Simulation summary

Mo2CuCo5 (Amm2) by r²SCAN (remark: doubtful: a missing or small moment may come from starting with too little spin, or none) -> reflectance (589 nm) 69.22 %, optical constant n at 589 nm 4.856, extinction coefficient κ (λ = 589 nm) 5.368
Co5Ga4Al (P4/mmm), -0.75% uniaxial strain along [110] by HSE06 -> calculated bandgap energy 0.00 eV
CoPdRhZr (Pmmm, no. 47) by HSE06 -> calculated bandgap energy 0.00 eV
In3Te4 (R-3m, no. 166), -3% uniaxial strain parallel to [0001] by TM -> D(E) averaged from about 0.2 eV below to about 0.2 eV above EF 0.216 states/eV per atom
BSb2Sc4 (I4/mmm, no. 139), biaxial ε∥ = -2%, (100) plane by r²SCAN -> D(E) averaged from about 0.2 eV below to about 0.2 eV above EF 0.629 states/eV per atom, strain energy 11.65 meV per atom, average in-plane normal stress (+ tensile, − compressive) -4.413 GPa
Se5Sn4Te3Zn4 (Cm, no. 8) by BEEF-vdW -> D(E) averaged from about 0.4 eV below to about 0.4 eV above EF 0.114 states/eV per atom
Nb9Ti (P4/mmm, no. 123) by LDA -> D(E) averaged from about 0.2 eV below to about 0.2 eV above EF 1.672 states/eV per atom
Al6TiW (C2/m, no. 12), +0.5% uniaxial strain parallel to [100] by WC -> D(E) averaged from about 0.2 eV below to about 0.2 eV above EF 0.237 states/eV per atom
SrMgPd2Cd (I-4m2) by r2SCAN+SOC -> E_f -0.56 eV atom⁻¹
Ni4Si (P4/nmm) by r²SCAN -> net spin moment 0.16 Bohr magnetons per atom
Au2MgSiTe4 (I-42m, no. 121) by TASK -> calculated Eg^dir 0.836 eV
AgCu2GaTe4 (I-42m), +1% biaxial strain in the (001) plane by r²SCAN -> lattice strain Δd/d0 of the (001) planes -1.401 %
Co2Ta (Fd-3m, no. 227) by WC -> net spin moment 0.18 Bohr magnetons per atom
B3Cr5 (I4/mcm, no. 140), at a pressure of 6 GPa by optB88-vdW -> D(E) averaged from about 0.4 eV below to about 0.4 eV above EF 0.782 states/eV per atom
Ti3VRu2Si4 (Amm2), +1.5% uniaxial strain along [010] by r²SCAN -> D(E) averaged from about 0.2 eV below to about 0.2 eV above EF 0.563 states/eV per atom, spin polarization near EF -8.66 %, maximum local spin moment 1.354 μ_B, strain energy 3.148 meV per atom, uniaxial stress (tension positive) 4.597 GPa
Ag2C2N2SeTe (P3m1, no. 156) by MACE-MPA-0 (machine-learned potential) -> isotropic shear modulus μ (Hill approximation) 5.43 GPa, Hill-averaged Young's modulus 15.18 GPa, elastic stiffness constant C11 26.64 GPa, elastic stiffness constant C12 21.96 GPa, elastic stiffness constant C13 15.87 GPa, elastic stiffness constant C33 71.69 GPa